Simulation summary

YPtAg2 [I4/mmm] / hybrid DFT (HSE06) / N(E) within ~0.2 eV of E_F 0.269 states/eV per atom / average v_F 7.300 10⁵ m/s
cubic WPd12 [Im-3, no. 204], (0 0 1)-oriented surface, t_film = 7.3 Å / r2SCAN+SOC / N(E) within ~0.2 eV of E_F 0.980 states/eV per atom
L12 TaIr3 [Pm-3m, no. 221], (3 1 1)-oriented surface, t_film = 4.7 Å / MS-PBEl / N(E) within ~0.2 eV of E_F 0.879 states/eV per atom
monoclinic Cu7Al3 [C2/m, no. 12], (1 0 0)-oriented surface, t_film = 6.4 Å / r2SCAN+D4 (remark: doubtful) / N(E) within ~0.2 eV of E_F 0.418 states/eV per atom
rhombohedral Sc4RhInGa2 [R-3m, no. 166] / HSE12s / N(E) within ~0.2 eV of E_F 0.361 states/eV per atom
D019 Ti3In, (10-10)-oriented surface, t_film = 5.1 Å / v2-sregTM / N(E) within ~0.2 eV of E_F 1.196 states/eV per atom
tetragonal RuCo2GeSi2 [P4mm, no. 99] / DFT (r2SCAN) / N(E) within ~0.2 eV of E_F 0.223 states/eV per atom / spin polarization ratio near the Fermi energy 10.40 % / largest local spin magnetic moment μ_spin 0.976 μ_B
rhombohedral Ru2Co3Ni2 [R3m, no. 160], (11-20)-oriented surface, t_film = 6.4 Å / DFT (r2SCAN) / N(E) within ~0.2 eV of E_F 1.059 states/eV per atom / spin polarization ratio near the Fermi energy -37.15 % / largest local spin magnetic moment μ_spin 2.127 μ_B
monoclinic Pd8AuIn2 [C2/m, no. 12], (0 0 1)-oriented surface, t_film = 6.0 Å / hybrid DFT (HSE06) / N(E) within ~0.2 eV of E_F 0.478 states/eV per atom
rhombohedral La2Y3 [R-3m, no. 166], (10-11)-oriented surface, t_film = 9.3 Å / vdW-DF-cx / N(E) within ~0.2 eV of E_F 1.912 states/eV per atom
tetragonal Ni4Cu [I4/m, no. 87] / vdW-DF-cx / N(E) within ~0.2 eV of E_F 1.434 states/eV per atom / spin polarization ratio near the Fermi energy -72.25 % / largest local spin magnetic moment μ_spin 0.514 μ_B
CoPtCu [P4mm] / DFT (r2SCAN) / N(E) within ~0.2 eV of E_F 0.639 states/eV per atom / spin polarization ratio near the Fermi energy -46.90 % / largest local spin magnetic moment μ_spin 2.099 μ_B